Computed values

optPBE-vdW gives Y8O3N in C222 a D(E) averaged from about 0.4 eV below to about 0.4 eV above E_F of 0.697 states/eV per atom.

GGA-PBEsol gives AlGa2InS6(001) surface in C2/c (film thickness 6.2 Å) an ionisation energy of 6.37 eV.

DFT-LDA predicts that a neutral missing Se atom (site 3 of 7) in Ga6In2Se7S in P3m1 (48-atom supercell, elemental reference states) (remark: doubtful: it includes the strain energy of another functional's geometry) has an E_form of 3.04 eV.

r²SCAN predicts that NiTa2Si2(001) surface in C2/m (film thickness 8.0 Å) has a work function Φ of 4.10 eV.

HSE predicts that a (110)-oriented slab of In2Te (roughly 12 Å in thickness, outermost In sites occupied by Tl) (remark: doubtful: this k-mesh is coarse for a metal) has a work function Φ of 4.35 eV.

GAM gives Co6Ru(10-11) surface in R-3 (film thickness 8.3 Å) (remark: doubtful: it includes the strain energy of another functional's geometry) a surface energy of 2.68 J m-2.

GGA-PBEsol gives CeLi2N2(10-11) surface in P-3m1 (film thickness 10.7 Å) an ionisation energy of 3.22 eV.

r²SCAN gives Ni replacing Cu in CuSrGe in P4/nmm (1 in every 8 substituted) a cell length a of 4.359 Å, a c-axis lattice parameter of 7.059 Å, an average distance from the dopant site to its 4 nearest neighbors of 2.459 Å and a ΔV/V (per-atom volumes) of -0.392 %.

SOGGA gives Ni2RuY3(101) surface in P4/mmm (film thickness 12.7 Å) a calculated band gap of 0.00 eV.

r²SCAN predicts that Cu4InSn2Bi in Pmm2 has a mean In–neighbor distance (6 nearest neighbors) of 2.761 Å.

r²SCAN predicts that Al20Ga4SiAs11Sb12 in P3m1 has a cell length a of 8.363 Å and a c-axis lattice parameter of 20.67 Å.

optB88-vdW gives Ga4PdRh3Y2 in C222 a D(E) averaged from about 0.4 eV below to about 0.4 eV above E_F of 0.573 states/eV per atom.

GGA-PBEsol predicts that a neutral Ca interstitial in FeCaB in P4/nmm (24-atom supercell, elemental reference states) has an E_form of 2.71 eV.

r²SCAN gives Ti replacing In in ε-In2S3 (1 in every 16 substituted) (remark: doubtful: the run may have ended in a false, metastable or unconverged electronic or spin state) an average distance from the dopant site to its 6 nearest neighbors of 2.519 Å.

r²SCAN gives a neutral Si vacancy (9-fold site) in Ti4CuSi4 in C2/m (27-atom cell) a D(E) averaged from about 0.4 eV below to about 0.4 eV above E_F of 0.603 states/eV per atom.

r²SCAN predicts that AgRh2Sr6(11-20) surface in P-31m (film thickness 7.4 Å) has a calculated band gap of 0.00 eV.